First-principles data

FeAsS (P21/c), -1% biaxial strain in the (100) plane by PBEsol → me* 2.49 m₀
2H-MoTe2 (P63/mmc), +2.4% uniaxial strain along [1-100] by vdW-DF-cx (remark: doubtful) → me* 0.52 m₀
ordered Cd₀.₅Hg₀.₅ClBr (P2₁/m), under uniaxial strain of -0.8% in the [010] direction by PBE+D3(BJ) → me* 0.35 m₀
GeSi3O8 (C2), -1% biaxial strain in the (001) plane by r2SCAN → me* 0.58 m₀
Ge3Si3N8 (R3), +0.8% biaxial strain in the (0001) plane by LDA → me* 0.40 m₀
monoclinic tungsten(VI) oxide (P2₁/c), (001) plane strained biaxially by +4.5% by PBE (remark: doubtful) → me* 0.43 m₀ [experiment: unstrained WO3 (P21/c): electron mass = 0.9 m_e (298 K, approximate value)]
ordered Ge₀.₅Si₀.₅O₂ (I4₁md) by PBE → me* 0.33 m₀
KMgP (P4/nmm) by r2SCAN → me* 0.24 m₀
Sn3GeSi2N8 (Pm), +2% biaxial strain in the (001) plane by PBEsol → me* 0.24 m₀
BInN₄Sc₂ (Cm), (010) plane strained biaxially by -1.5% by PBEsol → me* 0.20 m₀
AlB₃Ga₂N₆ (R3) by LDA → me* 0.50 m₀
Sc2InAlN4 (Pmmm), +1.5% biaxial strain in the (001) plane by PBE → me* 0.26 m₀
Mo₂NbReS₈, two-dimensional crystal by PBE (remark: doubtful) → me* 0.65 m₀
body-centered tetragonal zinc(II) oxide, (001) plane strained biaxially by +3% by vdW-DF-cx → me* 0.16 m₀ [experiment: unstrained ZnO (hexagonal (C6v), P63mc): electron mass = 0.28 m_e (single crystal)]
trigonal selenium, under uniaxial strain of -1% in the [0001] direction by PBE+D3(BJ) → me* 0.11 m₀
Hg₂Se₃Zn (C2) by r²SCAN+D3(BJ) → me* 0.40 m₀
ZnS (P3m1), -1.2% uniaxial strain along [0001] by PBEsol → me* 0.17 m₀ [experiment: unstrained ZnS (phase not stated): electron mass = 0.28 m_e (300 K)]
BaGe2O5 (P-1) by PBEsol → me* 0.32 m₀
O₆PbSnSrTi (P4₂/mmc) by mBJ → me* 0.40 m₀
GaLiMg₆O₈ (P4/mmm), under uniaxial strain of -2% in the [110] direction by vdW-DF-cx → me* 0.44 m₀
AgK₅S₃ (P6̄2m) by PBE → me* 0.32 m₀
La₄O₉Y₂ (C2/m), (100) plane strained biaxially by -1.5% by r2SCAN → me* 1.24 m₀
NaBiZrTiO6 (Cm) by PBEsol (remark: doubtful) → me* 2.27 m₀
SnWO5 (I4mm) by PBE (remark: doubtful) → me* 1.40 m₀
AsS₉Sb₂Tl₉ (P3m1), (112̄0) plane strained biaxially by +1% by revPBE → me* 0.61 m₀
O₅WZr (Pmn2₁), +3.6% biaxial (010) strain at constant perpendicular cell length by PBEsol → me* 0.64 m₀
ordered Ba₀.₅Sr₀.₅TiO₃ (Pm), (001) plane strained biaxially by +2.4% by r2SCAN → me* 0.70 m₀
ordered Cd₀.₇₅Zn₀.₂₅Te₀.₅Se₀.₅ (Cmm2) by LDA → me* 0.05 m₀
W4SSe7 (Pm), -1% biaxial strain in the (001) plane by PBE+D3(BJ) (remark: doubtful) → me* 0.42 m₀
Sr2HfTiO6 (Pmm2) by r2SCAN → me* 1.79 m₀
KScHf2O6 (Pmm2) by PBEsol → me* 0.70 m₀
CsI₅PbSn (Fmmm) by LDA (remark: doubtful) → me* 0.33 m₀